Simulation summary

Measurements on PbHfO3 (orthorhombic perovskite, Pbam) find a bulk modulus of 142 GPa. PBEsol predicts that PbHfO3 in Pnma has a bulk modulus of 172 GPa.
r2SCAN predicts that LiBa2HgPSF2 in P2221 has a bulk modulus of 47 GPa.
r2SCAN+rVV10 gives Pb7LaGdTh7Cl48 in P3 a bulk modulus of 20 GPa.
r2SCAN+rVV10 gives Y3Ge4Br in Pmmn a bulk modulus of 69 GPa.